DFT results

At the DD-PBE0 on HSE06 geometries level, the gallium-manganese pair (Ga_{Si}–Mnᵢ) in Si (charge +1, spin 5/2, about C3v symmetry, nucleus: Si with 4 Si at 2.36 to 2.42 Å and 1 Mn at 2.82 Å, 2.82 Å from the atom with the most spin, mean of 3 alike) shows a N↑ − N↓ in the atom's Voronoi cell of 0.040 electrons. According to PBEsol on HSE06 geometries, Pd on C's site in C in Fd-3m (charge -2, spin 1, about C3v symmetry, nucleus: Pd with 12 C at 1.88 to 2.56 Å, part of the defect and with the most spin) has a N↑ − N↓ in the atom's Voronoi cell of 0.553 electrons. According to DD-PBE0 on HSE06 geometries, palladium substituting for magnesium (PdMg) in MgO (charge +1, spin 1/2, about D4h symmetry, nucleus: Pd with 6 O at 2.05 to 2.21 Å, part of the defect and with the most spin) has a N↑ − N↓ in the atom's Voronoi cell of 0.632 electrons. At the r2SCAN on HSE06 geometries level, C on O's site next to W on Hf's site in HfZrO4 in Pc (polar orthorhombic phase, Hf and Zr in alternate (001) planes, charge -1, spin 1/2, on the O site with 1 Hf and 2 Zr at a mean 2.11 Å, about C1 symmetry, nucleus: Zr with 6 O at 2.05 to 2.25 Å and 1 C at 2.22 Å, 3.17 Å from the atom with the most spin) shows a N↑ − N↓ in the atom's Voronoi cell of 0.012 electrons. At the r2SCAN on HSE06 geometries level, the magnesium-tungsten pair (MgHf–WHf) in monoclinic HfO₂ (charge -2, spin 1, about C1 symmetry, nucleus: Hf with 7 O at 2.04 to 2.25 Å, 3.42 Å from the atom with the most spin) shows a N↑ − N↓ in the atom's Voronoi cell of 0.008 electrons. According to r2SCAN on HSE06 geometries, interstitial H next to interstitial H in cubic Y2O3 in Ia-3 (charge +1, spin 1/2, about C1 symmetry, nucleus: Y with 6 O at 2.28 to 2.30 Å and 1 H at 2.44 Å, 2.44 Å from the atom with the most spin) (remark: this charge is never the stable one) has a N↑ − N↓ in the atom's Voronoi cell of -0.002 electrons. At the r2SCAN on HSE06 geometries level, Hf on La's site next to a vacancy of O in hexagonal La2O3 in P-3m1 (charge -2, spin 3/2, on the O site with 4 La at a mean 2.39 Å, about C3v symmetry, nucleus: La with 7 O at 2.36 to 2.80 Å, 3.69 Å from the atom with the most spin) (remark: the ground state is unsure) shows a N↑ − N↓ in the atom's Voronoi cell of 0.154 electrons. According to r2SCAN on HSE06 geometries, the beryllium-zinc pair (BeGa–ZnGa) in GaN (charge -1, spin 1/2, about C1 symmetry, nucleus: Ga with 4 N at 1.95 to 1.97 Å, 4.59 Å from the atom with the most spin) has a N↑ − N↓ in the atom's Voronoi cell of 0.006 electrons. At the HSE06 level, Sc on Al's site next to Si on Al's site in wurtzite AlN in P63mc (charge 0, spin 1/2, about C1 symmetry, nucleus: Al with 4 N at 1.87 to 1.90 Å, 5.32 Å from the atom with the most spin) shows a N↑ − N↓ in the atom's Voronoi cell of 0.009 electrons, a s-projected spin magnetization within the atom's PAW sphere of 0.004 electrons, a p-projected spin magnetization within the atom's PAW sphere of 0.003 electrons and an integrated d spin density inside the atomic PAW sphere of 0.001 electrons. At the HSE06 level, the fluorine-vacancy pair (FO–VHf) in HfO₄Si in I4₁/amd (charge 0, spin 1/2, about C1 symmetry, nucleus: Hf with 8 O at 1.97 to 2.39 Å, 2.39 Å from the atom with the most spin) (remark: this charge is never the stable one) shows a N↑ − N↓ in the atom's Voronoi cell of -0.008 electrons, a p-projected spin magnetization within the atom's PAW sphere of -0.001 electrons and an integrated d spin density inside the atomic PAW sphere of -0.007 electrons. According to HSE06, tin substituting for phosphorus (SnP) in GaP (charge 0, spin 1/2, about C1 symmetry, nucleus: Ga with 3 P at 2.35 to 2.36 Å and 1 Sn at 2.52 Å, 2.52 Å from the atom with the most spin) has a N↑ − N↓ in the atom's Voronoi cell of 0.004 electrons, a s-projected spin magnetization within the atom's PAW sphere of -0.003 electrons, a p-projected spin magnetization within the atom's PAW sphere of -0.004 electrons and an integrated d spin density inside the atomic PAW sphere of 0.006 electrons. At the HSE06 level, a substitutional gold atom (AuGe) in Ge (at the measured lattice, charge -2, spin 1/2, about Cs symmetry, nucleus: Au with 4 Ge at 2.42 to 2.45 Å, part of the defect, 2.45 Å from the atom with the most spin) (remark: sensitive to the k-mesh) shows a N↑ − N↓ in the atom's Voronoi cell of 0.175 electrons, a s-projected spin magnetization within the atom's PAW sphere of -0.001 electrons, a p-projected spin magnetization within the atom's PAW sphere of 0.062 electrons and an integrated d spin density inside the atomic PAW sphere of 0.059 electrons. According to PBEsol on HSE06 geometries, scandium substituting for silicon complexed with vanadium substituting for silicon in 4H-CSi (4H polytype, charge -1, spin 1/2, on the quasi-cubic site of Si and the quasi-cubic site of Si, about C1 symmetry, nucleus: Si with 4 C at 1.86 to 1.89 Å, 3.07 Å from the atom with the most spin, mean of 2 alike) has a N↑ − N↓ in the atom's Voronoi cell of 0.011 electrons. According to r2SCAN on HSE06 geometries, titanium substituting for zirconium (TiZr) in m-O₂Zr (charge -1, spin 1/2, about C1 symmetry, nucleus: Ti with 7 O at 2.03 to 2.34 Å, part of the defect and with the most spin) has a N↑ − N↓ in the atom's Voronoi cell of 0.870 electrons. According to HSE06, rhenium substituting for silicon (ReSi) in β-N₄Si₃ (charge +1, spin 1, about Cs symmetry, nucleus: Si with 4 N at 1.71 to 1.74 Å, 3.01 Å from the atom with the most spin, mean of 2 alike) has a N↑ − N↓ in the atom's Voronoi cell of 0.014 electrons, a s-projected spin magnetization within the atom's PAW sphere of 0.002 electrons, a p-projected spin magnetization within the atom's PAW sphere of 0.006 electrons and an integrated d spin density inside the atomic PAW sphere of 0.003 electrons. At the HSE06 level, the silicon-hydrogen pair (Si_{Ga}–Hᵢ) in AsGa (charge +1, spin 1/2, about C3v symmetry, nucleus: Si with 1 H at 1.54 Å and 3 As at 2.36 Å, part of the defect, 3.4 Å from the atom with the most spin) (remark: this charge is never the stable one) shows a N↑ − N↓ in the atom's Voronoi cell of 0.132 electrons, a s-projected spin magnetization within the atom's PAW sphere of 0.027 electrons, a p-projected spin magnetization within the atom's PAW sphere of 0.082 electrons and an integrated d spin density inside the atomic PAW sphere of 0.001 electrons. At the DD-PBE0 on HSE06 geometries level, chromium substituting for silicon (CrSi) in sinoite (N₂OSi₂) (charge 0, spin 1, about C1 symmetry, nucleus: Cr with 1 O at 1.73 Å and 3 N at 1.82 to 1.84 Å, part of the defect and with the most spin) shows a N↑ − N↓ in the atom's Voronoi cell of 1.921 electrons. At the r2SCAN on HSE06 geometries level, the oxygen-sulfur pair (OP–SP) in InP (charge +1, spin 1/2, about Cs symmetry, nucleus: In with 1 O at 2.31 Å, 2 P at 2.58 Å and 1 S at 2.72 Å, with the most spin) (remark: this charge is never the stable one) shows a N↑ − N↓ in the atom's Voronoi cell of 0.144 electrons.